[r²SCAN+rVV10] (11-20)-oriented 4H-SiC with an otherwise H-saturated surface, reaction SiH2Cl* + H* → SiH2* + HCl(g) (elimination from an adsorbed fragment; the group's Cl leaves with the other site's H) at two bonded surface atoms (Si-SiH2Cl and C-H), 1.07 nm² cell (remark: the reference surface relaxed to a lower form): TS bond length of the new Cl-H bond = 1.54 Å, saddle-point distance R(Si···Cl) of the bond broken in the reaction = 2.75 Å, saddle-point distance R(C···H) of the bond broken in the reaction = 1.58 Å, imaginary wavenumber of the transition state (lower limit) = 949 cm-1